DFT results

Compound & Space group & System & Theory & Remark & Isotropic hyperfine parameter a(⁶⁹Ga) [MHz] & ⁶⁹Ga anisotropic hyperfine parameter b (A∥ = a + 2b) [MHz] \\
\hline
GaN & - & Mg at the Ga position neighboring P at the N position, charge 0, spin 1/2, about C3v symmetry, nucleus: Ga with 4 N at 1.93 to 1.98 Å, 4.92 Å from the atom with the most spin, mean of 3 alike & DD-PBE0 on HSE06 geometries & rough, as it's sensitive to the k-mesh; the isotropic part lacks core polarization & -5.87 & 2.89 \\
beta-Ga$_2$O$_3$ & - & Al at the Ga position neighboring Zn at the Ga position, charge 0, spin 1/2, on the Ga site with 4 O at a mean 1.84 Å and the Ga site with 6 O at a mean 2.00 Å, about C1 symmetry, nucleus: Ga with 4 O at 1.83 to 1.87 Å, 3.26 Å from the atom with the most spin & HSE & the isotropic part lacks core polarization & -23.5 & 0.55 \\
zinc-blende GaAs & F-43m & N on As's site next to Se on As's site, charge 0, spin 1/2, about Cs symmetry, nucleus: Ga with 4 As at 2.45 to 2.47 Å, 7.61 Å from the atom with the most spin, mean of 2 alike & r2SCAN on HSE06 geometries & this charge is never the stable one; the cell is far too small for this state; rough, as it's sensitive to the k-mesh; the isotropic part lacks core polarization; in a test radical the isotropic part was over 25% off the all-electron value & 153 & 2.28 \\